Rb2VF4 (I4/mmm), -0.5% biaxial strain in the (001) plane
functional: PBEsol
volume per atom: 16.6 A^3/atom

Al2 As5 Ga2 In1 (I-4m2)
functional: PET-OMAD-S (machine-learned potential)
B_0: 63 GPa